Be2GeSiN4 (space group I-42m, No. 121) / r2SCAN meta-GGA / r2SCAN high-frequency relative permittivity 4.58
NaSrCdAlS4 (space group Pc, No. 7) / r2SCAN meta-GGA / r2SCAN high-frequency relative permittivity 4.45
LiGaTiGeO6 (space group Cm, No. 8) / r2SCAN meta-GGA / r2SCAN high-frequency relative permittivity 4.32
RbAuH3 (space group I4/mmm) / r2SCAN meta-GGA / r2SCAN high-frequency relative permittivity 5.08
Cs3MgTiBr9 (space group P6322, No. 182) / r2SCAN meta-GGA / r2SCAN high-frequency relative permittivity 3.40
BaSrMgWN4 (space group P21/m, No. 11) / r2SCAN meta-GGA / r2SCAN high-frequency relative permittivity 5.29
Cs2NaP3O9 (space group R3) / r2SCAN meta-GGA / r2SCAN high-frequency relative permittivity 2.31
Rb2MgGeTe4 (space group C2, No. 5) / r2SCAN meta-GGA / r2SCAN high-frequency relative permittivity 5.30